Computed values

crystal & system & theory & remark & result \\
\hline
O_i in an m-HfO₂(010) stack with TiN(001) electrodes on both sides & 2.1 Å from the electrode's outer plane at interface 1, 9.4×10¹³ per cm² & r2SCAN meta-GGA & one site in one model; the defect moves or rebonds away from this site; includes another atom's leaving its site & electron transfer to the electrode from the defect (QTAIM/Bader), number of electrons -0.88; closest-neighbor bond length of the O atom, to Hf 2.01 Å; Bader charge on O -1.33 e \\
O-vacancy defect in an electrode/orthorhombic Hf₀.₅Zr₀.₅O₂/electrode sandwich (both electrodes TiN(111), extra O: 5.6 atoms nm⁻²) & 7.1 Å from the electrode's outer plane at interface 1, in the orthorhombic Hf0.5Zr0.5O2, at a site bonded to 2 Hf + 1 Zr, 6.3×10¹³ per cm² & LAK & one site in one model & electron transfer to the electrode from the defect (QTAIM/Bader), number of electrons -0.39 \\